At the HSE06 (partly with r2SCAN force constants) + T-matrix and Boltzmann transport level, Ga on C's site in 4H-SiC (P63mc) (4H polytype, hexagonal (h) C site, charge +1, 2 unpaired electrons, no free-carrier scattering, 1e20 defects/cm³) (remark: the same calculation in r2SCAN missed its lab check on dopants that give free carriers; the defect's scattering is probably a little low; leaves out scattering by the defect's spin or reorientation; from a small supercell, whose images affect the defect strongly) shows a phonon thermal conductivity normal to the c-axis at 300 K of 151 W/mK and a lattice contribution to the thermal conductivity in the c direction at 300 K of 136 W/mK.